Calculated properties

Task: estimate the DFT-r2SCAN result for K2LaBiO4 (P2/m).
Answer: formation energy relative to the convex hull 57 meV atom⁻¹, E$_{coh}$ per atom 4.55 eV per atom, ρ 5.67 g/cc and formation energy per atom including spin-orbit coupling -2.078 eV per atom

Task: estimate the r2SCAN+U result for monoclinic Y$_{2}$NiF$_{8}$ (C2/m, monoclinic).
Answer: mean Ni spin magnetic moment including the spin polarization it induces 2 Bohr magnetons

Task: estimate the DFT-r2SCAN result for rhombohedral Zr$_{2}$Fe$_{2}$Co$_{15}$ (R$\bar{3}$m, rhombohedral).
Answer: mean Zr Bader volume 13.8 Å3, mean Fe Bader volume 11.3 Å3 and mean Co Bader volume 12.0 Å3

Task: estimate the DFT-HSE06 result for tetragonal Cs$_{2}$Ca$_{2}$BiSb (P4mm, tetragonal).
Answer: calculated band gap 1.98 eV

Q: What does DFT-r2SCAN give for cubic ZrNiPdGa (F$\bar{4}$3m, cubic)?
A: The interband ε$_{2}$ at 3 eV is 12 and the interband ε$_{2}$ at 5 eV is 11.

Q: What does r2SCAN+U give for epsilon-FeO(OH) (Pmn2$_{1}$, orthorhombic)?
A: The antiferromagnetic transition temperature is 490 K, the MFA critical temperature T$_{c}$ is 717 K, the T$_{CW}$ is -863 K, the magnon bandwidth is 77 meV, the largest spin-wave velocity is 28 km s⁻¹ and the magnon velocity (minimum) is 14 km s⁻¹.
In the lab, FeO(OH) (goethite, Pnma) shows a Néel temperature of 375 K (natural fibrous sample with minor Al and Si). In the lab, FeO(OH) (β, I4/m) shows a Curie-Weiss temperature of -640 K.

Q: What does r2SCAN+rVV10 give for C20H24CdCl2N8 (P-1)?
A: The formation energy per atom is -0.14 eV per atom.

Q: What does DFT-r2SCAN give for Er2Os3Ga10 (P4/mbm)?
A: The ω$_{p}$ is 1.35 eV, the Fermi velocity v$_{F}$ (rms) is 2.45 ×10⁵ m/s and the ρλ is 73.6 ×10⁻¹⁶ Ω m².

Q: What does DFT-r2SCAN give for Ba2Pd4Zn3In (P-4m2)?
A: The absolute value of eQV_zz/h at the indium nucleus is 27.2 MHz and the highest-frequency In NQR line is 4.54 MHz.

Task: estimate the DFT-r2SCAN result for cubic Sc$_{6}$Ru$_{7}$Al$_{16}$ (Fm$\bar{3}$m, cubic).
Answer: ω$_{p}$ 2.53 eV, Fermi velocity v$_{F}$ (rms) 2.45 ×10⁵ m/s and ρλ 22.8 ×10⁻¹⁶ Ω m²

Task: estimate the DFT-r2SCAN result for hexagonal ScMg$_{2}$ (P6/mmm, hexagonal).
Answer: number of electrons in occupied 3d states per Sc atom 2.1 and E$_{F}$-referenced center of mass of the occupied Sc 3d partial DOS -0.94 eV

Task: estimate the DFT-r2SCAN result for rhombohedral Ti$_{2}$AlC (R$\bar{3}$m, rhombohedral).
Answer: zz component of the Ti electric-field-gradient tensor in its principal axis system 2.53 ×10²¹ V/m², asymmetry parameter η of the Ti EFG tensor 0.00, absolute value of eQV_zz/h at the titanium nucleus 15.1 MHz, highest-frequency Ti NQR line 3.24 MHz, zz component of the Al electric-field-gradient tensor in its principal axis system -4.86 ×10²¹ V/m² and asymmetry parameter η of the Al EFG tensor 0.00

Task: estimate the DFT-r2SCAN result for NaLi3Np2S6 (C2/m).
Answer: formation energy relative to the convex hull 43 meV atom⁻¹, E$_{coh}$ per atom 4.37 eV per atom, ρ 4.74 g/cc and formation energy per atom including spin-orbit coupling -1.677 eV per atom

Q: What does DFT-r2SCAN give for monoclinic Ba$_{3}$Ga$_{4}$Ge$_{4}$ (C2/m, monoclinic)?
A: The DOS(E$_{F}$) is 0.26 per eV per atom.

Task: estimate the DFT-r2SCAN result for orthorhombic La$_{3}$Ru$_{8}$B$_{6}$ (Fmmm, orthorhombic).
Answer: 450 nm reflectance 45 %, 550 nm reflectance 42 %, 633 nm reflectance 45 % and 650 nm reflectance 47 %

Q: What does r2SCAN+rVV10 give for monoclinic CuMnSnTe$_{3}$ (P2$_{1}$/m, monoclinic)?
A: The J$_{s}$ is 0.31 T and the degree of spin polarisation at the Fermi energy is 56 %.